First-principles data

With HSE06-D3(BJ)//r2SCAN+rVV10 with a CCSD(T) cluster correction, we obtain for the reaction O-H* + O-SiHMe(OEt)* → (O)2SiHMe* + EtOH (later ligand exchange; following O-H* + SiHMe(OEt)2 → O-SiHMe(OEt)* + EtOH; the grafted Si is bonded to one O of the surface) on amorphous SiO2 with 4.1 OH per nm² (1.45 nm² cell) (remark: r2SCAN+rVV10 missed its lab check on barriers; one patch of a glass that a learned potential made; the reference surface relaxed to a lower form) an Ea of 1.57 eV and a reverse barrier from the adsorbed products of 1.14 eV.